{"compound": "V₆NiPt₃", "space_group": "Amm2", "method": "PET-OMat-S (machine-learned potential)", "remark": "doubtful: a label or description may not fit the structure that was computed", "mixing energy relative to V₃Ni₂ and V₃Pt₂ in the I4/mmm structure [meV per atom]": -2.123}